Calculated properties

Cleavage along a (100) plane doped with Se at Mo sites in cubic Mo in Im-3m (Se areal density 2.52 nm⁻², i.e. 1 per 4 in-plane primitive cells, uncharged cell, interlayer spacing 1.58 Å at the cut) was studied in RPBE on rescaled r2SCAN geometries (remark: the same calculation in r2SCAN missed its lab check; may be of another magnetic state), where its change in relaxed work of separation per Se atom (bulk-to-surface segregation energy, negative if embrittling) equals -2.92 eV and its relative change in relaxed cleavage energy compared with the pristine crystal equals -19.5 %.